DFT results

r2SCAN meta-GGA predicts that orthorhombic Au2InGaTe4 (space group #23) has a ΔH_f of -0.3 eV/atom.

r2SCAN meta-GGA gives orthorhombic Tb3PS2 (space group #71) a ΔH_f of -2.2 eV/atom.

r2SCAN+rVV10 gives orthorhombic PbSn2S5 (space group #62) a ΔH_f of -0.5 eV/atom.

r2SCAN meta-GGA predicts that Fe6As4O15 (space group P-1) has a ΔH_f of -1.5 eV/atom.

r2SCAN meta-GGA predicts that MgIn2Se3 (space group P3m1) has a ΔH_f of -0.8 eV/atom.

r2SCAN meta-GGA gives monoclinic CaAl2GeO6 (space group #14) a ΔH_f of -2.9 eV/atom.

r2SCAN meta-GGA predicts that rhombohedral ZnGe(BO3)2 (space group #148) has a ΔH_f of -2.2 eV/atom.

r2SCAN meta-GGA predicts that tetragonal CuAlSi2As4 (space group #82) has a ΔH_f of -0.2 eV/atom.

r2SCAN meta-GGA predicts that tetragonal Mg5Ag2Sb4 (space group #121) has a ΔH_f of -0.4 eV/atom.

r2SCAN+U gives hexagonal manganese(II) sulfide (space group #194) a ΔH_f of -1.1 eV/atom. In the lab, MnS (alabandite, Fm-3m) shows a formation enthalpy of -1.06 eV/atom (298 K).

r2SCAN meta-GGA gives orthorhombic CsTaWO6 (space group #46) a ΔH_f of -2.7 eV/atom.

HSE06 hybrid DFT gives tetragonal Pb2OF2 (space group #137) a ΔH_f of -1.9 eV/atom.